Simulation summary

## CuHfPdPt (I-4m2), +2.4% (001) biaxial strain
MACE-MPA-0 (machine-learned potential) results
wavenumber of the lowest-lying optical phonon at the Brillouin zone centre (negative if imaginary): 109.4 cm-1

## C4Si3Ti (P-4m2), pressurized to 8 GPa
DFT (r2SCAN) results
wavenumber of the lowest-lying optical phonon at the Brillouin zone centre (negative if imaginary): 184.0 cm-1
orientation-averaged phonon thermal conductivity at 300 K: 143.1 W m⁻¹ K⁻¹
κ_ph(300 K) perpendicular to the c axis: 181.7 W m⁻¹ K⁻¹
lattice thermal conductivity in the c direction at 300 K: 65.95 W m⁻¹ K⁻¹
lattice thermal conductivity (κ_xx + κ_yy + κ_zz)/3 at 300 K with one isotope per element: 162.7 W m⁻¹ K⁻¹

## Al2BGaN4 (Pm)
DFT (r2SCAN) results
wavenumber of the lowest-lying optical phonon at the Brillouin zone centre (negative if imaginary): 178.5 cm-1
average ε_∞: 4.715
directionally averaged long-wavelength refractive index: 2.171

## Al4As7Ga3 (I-4m2)
DFT (r2SCAN) results
wavenumber of the lowest-lying optical phonon at the Brillouin zone centre (negative if imaginary): 51.39 cm-1
orientation-averaged phonon thermal conductivity at 300 K: 35.18 W m⁻¹ K⁻¹
κ_ph(300 K) perpendicular to the c axis: 41.56 W m⁻¹ K⁻¹
lattice thermal conductivity (κ_xx + κ_yy + κ_zz)/3 at 300 K with one isotope per element: 35.64 W m⁻¹ K⁻¹

## orthorhombic LaInO3 (Pnma), -0.75% uniaxial strain along [100]
DFT (PBEsol) results
wavenumber of the lowest-lying optical phonon at the Brillouin zone centre (negative if imaginary): 66.63 cm-1
average ε_∞: 4.943
directionally averaged long-wavelength refractive index: 2.223

## In3IrMg3Ni2 (P-62m)
MACE-MPA-0 (machine-learned potential) results
wavenumber of the lowest-lying optical phonon at the Brillouin zone centre (negative if imaginary): 62.82 cm-1

## ordered In0.75Al0.25Sb (Pm)
DFT (PBEsol) results
wavenumber of the lowest-lying optical phonon at the Brillouin zone centre (negative if imaginary): 28.58 cm-1

## BaAgBr6 (R-3m)
DFT (r2SCAN) results
wavenumber of the lowest-lying optical phonon at the Brillouin zone centre (negative if imaginary): 17.87 cm-1

## Hg4MgS4Se (R3m)
DFT (r2SCAN) results
wavenumber of the lowest-lying optical phonon at the Brillouin zone centre (negative if imaginary): 18.40 cm-1

## BiInO4 (Cmmm), +1.5% (001) biaxial strain
DFT (r2SCAN) results
wavenumber of the lowest-lying optical phonon at the Brillouin zone centre (negative if imaginary): 88.55 cm-1

## Ti4Zn (I4/mmm)
DFT (PBEsol) results
wavenumber of the lowest-lying optical phonon at the Brillouin zone centre (negative if imaginary): 111.7 cm-1

## HfO6Pb2Ti (Imm2)
DFT (r2SCAN) results
wavenumber of the lowest-lying optical phonon at the Brillouin zone centre (negative if imaginary): 39.27 cm-1
average ε_∞: 5.983
directionally averaged long-wavelength refractive index: 2.446